[r2SCAN] amorphous InGaZnO4 (cooled at 270 K/ps), Zn atom (neighbours O at 1.97, 1.98, 2.07 and 2.10 Å; nearest metal Ga at 2.83 Å; 4.38 Å from the defect) at an O vacancy (charge +1; the missing O was bonded to 1 In, 1 Ga and 2 Zn; nearest metals Ga at 1.6 Å, Zn at 2.1 Å, In at 2.3 Å, Zn at 2.7 Å and Ga at 3.4 Å) (remark: a learned potential made the glass; the structure isn't a minimum in HSE06; this form is never the stable one in HSE06): net s spin on the atom (in its PAW sphere) = 0.002 electrons, net p spin on the atom (in its PAW sphere) = 0.000 electrons, net d spin on the atom (in its PAW sphere) = 0.002 electrons